First-principles data

GeSi$_{2}$N$_{4}$ (space group Cc) by PBE => cell volume per atom 10.5 A^3/atom